{"formula": "AlIn3N4", "sg": "P-43m", "xc": "HSE06", "calculated Eg [eV]": 1.53}
{"formula": "AgHgInSe3", "sg": "Cm", "xc": "PET-OMat-S (machine-learned potential)", "incompressibility [GPa]": 43}
{"formula": "Cu3RbOSe", "sg": "P3m1", "xc": "PBEsol", "remark": "without LO-TO splitting", "highest phonon wavenumber at q = 0 (without LO–TO splitting) [1/cm]": 556}
{"formula": "Ba2SH2", "sg": "I4/mmm", "xc": "PBEsol", "largest normal-mode wavenumber at the simulation cell's Brillouin-zone center [1/cm]": 895.8}
{"formula": "PdRhBa2", "sg": "R3m", "case": "+2.25% uniaxial strain parallel to [1-100]", "xc": "PBEsol", "remark": "without LO-TO splitting", "highest phonon wavenumber at q = 0 (without LO–TO splitting) [1/cm]": 215}
{"formula": "SnCuPdPt", "sg": "I-4m2", "xc": "MACE-MPA-0 (machine-learned potential)", "incompressibility [GPa]": 144}
{"formula": "In3Zr", "sg": "I4/mmm", "case": "+1.2% isotropic strain within the (001) plane", "xc": "HSE06", "calculated Eg [eV]": 0.00}
{"formula": "PtTiNbSe6", "sg": "P3m1", "xc": "HISS", "mean density of states in a window of roughly ±0.2 eV centred on EF [states/eV per atom]": 0.255}
{"formula": "MoSeTe", "sg": "R3m", "case": "+3% isotropic strain within the (0001) plane", "xc": "LDA", "calculated Eg [eV]": 0.39}
{"formula": "BaMn2Bi2", "sg": "I4/mmm", "case": "at 0.5 GPa", "xc": "SOGGA", "magnetic moment [μB/atom]": 0.00}
{"formula": "T′-lanthanum copper oxide", "case": "+1% isotropic strain within the (110) plane", "xc": "PBEsol", "mean density of states in a window of roughly ±0.2 eV centred on EF [states/eV per atom]": 0.126, "strain-induced change in total energy [meV/atom]": 2.444, "mean biaxial stress (tension positive) [GPa]": 2.760}
{"formula": "Ti2LaBaO6", "sg": "P4/mmm", "xc": "optPBE-vdW", "calculated Eg [eV]": 0.00}
{"formula": "SiGe3S6Se2", "sg": "P1", "xc": "r²SCAN+D3(BJ)", "enthalpy of formation [eV/atom]": -0.48}
{"formula": "SrPt2ZnCd", "sg": "I-4m2", "case": "on the lattice of SrPt2ZnIn", "xc": "r²SCAN", "average nearest-neighbour interatomic distance [angstrom]": 2.772, "Cd-site bond length averaged over the 8 nearest neighbours [angstrom]": 2.855}
{"formula": "BaGa2S2Te2", "sg": "Cccm", "xc": "r²SCAN", "crystallographic density Dx [g/cm³]": 4.460, "average nearest-neighbour interatomic distance [angstrom]": 2.559, "lattice parameter a [angstrom]": 6.487, "b-axis length [angstrom]": 11.83, "cell length c [angstrom]": 11.57}
{"formula": "LuScIn4S8", "sg": "C2/m", "case": "-1% biaxial strain in the (010) plane", "xc": "r²SCAN", "lattice parameter a [angstrom]": 13.43, "b-axis length [angstrom]": 7.823, "cell length c [angstrom]": 7.717, "crystallographic density Dx [g/cm³]": 4.678, "average nearest-neighbour interatomic distance [angstrom]": 2.578, "d_min(S–first shell) [angstrom]": 2.536}
{"formula": "Ag6AsPS8", "sg": "Pm", "xc": "HSE06", "mixing energy relative to Ag3PS4 and Ag3AsS4 in the Pmn21 structure [meV/atom]": 0.762}
{"formula": "GaAlIn2B2N6", "sg": "P1", "xc": "PBEsol", "εs": 11.9}
{"formula": "Mn2PbO6", "sg": "P-31m", "xc": "SevenNet-l3i5 (machine-learned potential)", "remark": "not the ground state; without LO-TO splitting", "highest phonon wavenumber at q = 0 (without LO–TO splitting) [1/cm]": 578}
{"formula": "NiSc2InMg", "sg": "Cmcm", "xc": "r²SCAN", "crystallographic density Dx [g/cm³]": 4.845, "average nearest-neighbour interatomic distance [angstrom]": 2.805, "lattice parameter a [angstrom]": 4.518, "b-axis length [angstrom]": 19.41, "cell length c [angstrom]": 4.499, "avg. distance from Mg to its 12 NNs [angstrom]": 3.164}
{"formula": "Ni6VTiSc4", "sg": "C2/m", "case": "at p = 5 GPa", "xc": "BEEF-vdW", "mean atomic volume [Å^3/atom]": 14.5}
{"formula": "RbCs3Fr2H6", "sg": "Cm", "xc": "PBEsol", "lowest zone-center optical phonon frequency (negative if imaginary) [1/cm]": 28.20, "direction-averaged optical dielectric constant": 3.418, "polarization-averaged long-wavelength refractive index": 1.849}
{"formula": "Sc2MgGeO6", "sg": "R3", "xc": "PBEsol", "enthalpy of formation [eV/atom]": -2.88}
{"formula": "CaRbSbI6", "sg": "P312", "case": "+0.75% isotropic strain within the (0001) plane", "xc": "DD-r²SCANH", "calculated direct gap Eg,dir [eV]": 4.126}